Calculations on a Zn atom (neighbours O at 1.94, 1.95, 2.05, 2.18 and 2.36 Å; nearest metal Zn at 2.74 Å; 4.52 Å from the defect) at interstitial H (charge 0; as H on metal; nearest metals Zn at 1.7 Å, Zn at 1.7 Å, Zn at 2.6 Å, Zn at 2.7 Å and Zn at 3.0 Å) in amorphous InGaZnO4 (cooled at 270 K/ps) with HSE06 on r2SCAN geometries (remark: a learned potential made the glass; this form is never the stable one in HSE06) yield a net s spin on the atom (in its PAW sphere) of -0.003 electrons, a net p spin on the atom (in its PAW sphere) of 0.004 electrons and a net d spin on the atom (in its PAW sphere) of 0.012 electrons.